Within HSE06, B1 ScN is found to have a net moment of 0.00 μB per atom.

Within r²SCAN, tetragonal Cl1 Li1 Mg1 S1 [P4/nmm, No. 129] is found to have a computed band gap of 4.56 eV.

tetragonal O4 Rh1 V1 [I41md, No. 109] was studied in r²SCAN, where its density equals 5.96 g/cm³, its energy above competing phases equals 18 meV/atom and its cohesive energy equals 5.41 eV/atom.

trigonal As1 Ba2 Cl1 [P3m1, No. 156] was studied in r2SCAN+rVV10, where its density equals 4.41 g/cm³ and its cohesive energy equals 4.21 eV/atom.